DFT results

Compound & Symmetry & Case & Method & Volume per atom [A^3/atom] \\
\hline
GeSi2 & I41/amd & at 0.5 GPa & GFN1-xTB (tight binding) & 22.7 \\
InSnIBr2 & C2/m & - & hybrid DFT (HSE06) & 40.7 \\